Calculations on a (110)-oriented B2NP surface (Pmc2_1) (5.0 Å film) with PET-OMAD-S (machine-learned potential) yield a specific surface energy of 0.10 J m-2.
Calculations on a (010)-oriented AgLa8Sn2 surface (C2/m) (8.0 Å film) with DFT (r2SCAN) yield a specific surface energy of 0.76 J m-2.
Calculations on the (11-20) surface of WTiSi2C4 (P3m1) (7.9 Å film) with DFT (r2SCAN) yield a specific surface energy of 2.20 J m-2.
Calculations on a (11-20)-oriented NaRhS2 surface (P-3m1) (3.6 Å film) with DFT (PBEsol) yield a specific surface energy of 0.84 J m-2.
With optB86b-vdW+SOC, we obtain for a (110)-oriented CoV surface (Pm-3m) (8.1 Å film) (remark: doubtful: it includes the strain energy of another functional's geometry) a specific surface energy of 2.53 J m-2.
With rMS-RPBEl, we obtain for the (001) surface of KHfO3 (C2/c) (8.3 Å film) (remark: doubtful: it includes the strain energy of another functional's geometry) a specific surface energy of 0.77 J m-2.
With DFT (PBEsol), we obtain for a (110)-oriented CoNbTi2 surface (P4/mmm) (8.5 Å film) a specific surface energy of 2.17 J m-2.
With DFT (PBEsol), we obtain for a (100)-oriented O3TiTl2 surface (Pnma) (12.6 Å film) a specific surface energy of 0.29 J m-2.
With hybrid DFT (HSE06), we obtain for a (001)-oriented nickel metavanadate surface (C2/c) (5.3 Å film) a specific surface energy of 0.60 J m-2.
With DFT (r2SCAN), we obtain for the (10-10) surface of FeGa2Al6 (P-62m) (18.2 Å film) a specific surface energy of 0.88 J m-2.
Calculations on the (100) surface of Ta2InSe2S2 (Imm2) (5.1 Å film) with DFT (PBEsol) yield a specific surface energy of 1.01 J m-2.
Calculations on the (110) surface of MgZrPdCu (F-43m) (13.6 Å film) with DFT (r2SCAN) yield a specific surface energy of 1.47 J m-2.
Calculations on a (10-10)-oriented CuNi surface (P6_3/mmc) (6.4 Å film) with DFT (r2SCAN) (remark: doubtful) yield a specific surface energy of 1.86 J m-2.
Calculations on the (110) surface of AuGa (Pnma) (6.2 Å film) with DFT (PBEsol) yield a specific surface energy of 0.92 J m-2.
Calculations on a (001)-oriented CN2Ti6 surface (P4_2/mnm) (13.7 Å film) with DFT (PBEsol) yield a specific surface energy of 2.98 J m-2.
Calculations on a (11-20)-oriented Al2Co3Cu2 surface (R3m) (6.5 Å film) with EAM (force field) yield a specific surface energy of 1.60 J m-2.